* FeSc₄Te in C2/c, (001) slab, 10.1 Å thick film: DFT-HSE06 DOS near E_F (about ±0.2 eV) 0.632 states/eV per atom
* MoNbTaP₃ in Cm, neutral vacancy on the P sublattice (V_P) (next to 3 Mo, 2 Nb and 1 Ta), supercell of 36 atoms: DFT-r2SCAN DOS near E_F (about ±0.4 eV) 0.410 states/eV per atom
* TaTiO₄ in P2/c: OFR2 DOS near E_F (about ±0.4 eV) 0.321 states/eV per atom, DOS spin polarization near E_F 84.06 %, largest local magnetic moment (spin contribution) 0.792 μ_B
* BiLiCs₂ in Cmcm, neutral Li interstitial (Liᵢ), supercell of 32 atoms: DFT-HSE06 calculated largest spacing between adjacent energy levels near the Fermi level 0.820 eV, calculated highest occupied to lowest unoccupied eigenvalue gap 0.000 eV
* YNbIr2Sb2 in Pmn21: sX-LDA calculated E_g^dir 1.238 eV, m_h* (harmonic average over directions) 0.473 m0
* C15 Co₂Nb, Bi atom occupying a Co lattice site (Bi_Co), 1/16 substitution: r2SCAN-L DOS near E_F (about ±0.4 eV) 1.454 states/eV per atom
* Sn₂In, (001)-oriented film, thickness ≈ 7 Å, Pb substituted for the outermost Sn: vdW-DF3-opt1 (remark: doubtful) DOS near E_F (about ±0.2 eV) 0.551 states/eV per atom
* Ni₂Co₂Fe₃ in R3m: PET-OMat-S (machine-learned potential) lowest Γ-point phonon frequency excluding acoustic modes (imaginary reported as negative) 19.81 cm⁻¹
* iron(II) niobate in C2/m, (010) slab, 5.6 Å thick film: r2SCAN+rVV10 net spin moment 0.44 μB per atom
* Y4PdNi in C2/c: DFT-HSE06 (remark: doubtful: it includes the strain energy of another functional's geometry) E_form -0.44 eV atom⁻¹
* Al₂Pd in Fm3̄m, Pb atom occupying a Pd lattice site (Pb_Pd), 1/16 substitution: optB88-vdW (remark: doubtful: it includes the strain energy of another functional's geometry) substitution energy 2.63 eV
* Fe₂TiZr in P4/mmm, (110) slab, 10.7 Å thick film: PET-OMat-S (machine-learned potential) surface energy 1.98 J/m2
* Hf₃Sc₂N₄ in P3̄m1, (101̄0) slab, 11.0 Å thick film: r2SCAN+SOC (remark: doubtful: it includes the strain energy of another functional's geometry) surface energy 2.80 J/m2
* MgCd2O3 in Cmc21, (100) surface, 15.8 Å film: DFT-HSE06 calculated E_g^dir 2.348 eV
* Zn₆Sc₄SiGe in Fmm2: vdW-DF3-opt2 atomic volume 16.6 Å³/atom
* InAg₄ in R3̄m, (101̄1) slab, 7.7 Å thick film: DFT (LDA) DOS near E_F (about ±0.2 eV) 0.346 states/eV per atom
* BiSrO₂Br in P2₁/m, (010) slab, 6.4 Å thick film: DFT-r2SCAN (remark: doubtful: the cell's symmetry or starting geometry may have kept it from a lower structure) ionisation energy 5.38 eV
* PdRhAs in P4/nmm, (100) slab, 5.8 Å thick film: DFT-PBEsol calculated band gap E_g 0.00 eV
* L12 Fe3Ga in Pm-3m, (311) surface, 4.3 Å film: DFT-HSE06 (remark: doubtful: it includes the strain energy of another functional's geometry) surface energy 1.76 J/m2
* AlGa₃In₄P₈ in Pm, neutral In antisite on the Ga site (In_Ga) (site 2 of 3), supercell of 32 atoms: DFT-PBEsol calculated largest spacing between adjacent energy levels near the Fermi level 0.950 eV, calculated highest occupied to lowest unoccupied eigenvalue gap 0.950 eV
* PdPt₄Ti₅ in P4/mmm, (110) slab, 7.9 Å thick film: vdW-DF2 DOS near E_F (about ±0.2 eV) 1.250 states/eV per atom
* Zn₂BaSb₂ in P3̄m1, (112̄0) slab, 4.5 Å thick film: optB88-vdW (remark: doubtful: it includes the strain energy of another functional's geometry) surface energy 0.54 J/m2
* Hf3ZrC4 in P4/mmm, (110) surface, 6.9 Å film: r2SCAN+rVV10+SOC DOS near E_F (about ±0.2 eV) 0.160 states/eV per atom
* boron nitride in F4̄3m: TASK median energy of optical excitations 13.88 eV